When C7H5As (Pc) is calculated with GW (G₀W₀@HSE06), the calculated bandgap energy is 4.74 eV.
We ran LAK on Cu1 La1 S3 (R-3c) (remark: doubtful: it includes the strain energy of another functional's geometry) and found that its formation energy per atom is -1.24 eV per atom.
We ran PBEsol on F4 Ir1 (Fdd2) (at 2.5 GPa) and found that its average volume per atom is 12.2 Å³ per atom.
We ran PET-OMAD-S (machine-learned potential) on In7P5As2 (I-4m2) (+4.5% biaxial strain in the (100) plane, other dimensions held) and found that its strain energy is 43.39 meV per atom and its average of the two in-plane principal stresses (tension taken as positive) is 5.347 GPa.
When Cl6 Li1 Na1 Pb2 (R3) (in the unit cell of NaLiSn2Cl6) is calculated with PBEsol, the m_e* is 1.34 m₀.
We ran r2SCAN on NpAu2Ge2 (I4/mmm) (remark: not the ground state) and found that its average volume per atom is 20.2 Å³ per atom.
We ran r2SCAN on Y3ScO6 (R-3) (at 4 GPa) and found that its calculated bandgap energy is 5.30 eV.
We ran r2SCAN on Cr5 Ir1 (P4/mmm) (-3% isotropic strain within the (001) plane) (remark: doubtful) and found that its total magnetic moment per atom is 0.37 μ_B/atom.
When Au1 Ru1 Sr2 Zn6 (C2/m) is calculated with r2SCAN, the avg. NN distance at the Au site (6 neighbors) is 2.479 Å.
When CsOsF6 (R-3m) (+1% uniaxial strain along [1-100], other dimensions held) is calculated with DD-RSH-CAM, the total magnetic moment per atom is 0.38 μ_B/atom.
When PbZn3SSe3 (Pmm2) (+1% uniaxial strain along [010]) is calculated with MN12-SX, the calculated minimum vertical band gap is 2.133 eV.
When Co8 Cr1 (I4/mmm) is calculated with MEAM (force field), the elastic tensor component C44 is 91.19 GPa, the Poisson's ratio ν_H in the Hill approximation is 0.325, the speed of sound (longitudinal, polycrystalline) is 5.853 km/s, the transverse sound velocity v_t of the polycrystalline aggregate is 2.982 km/s and the θ_D from the mean sound velocity is 446.3 K.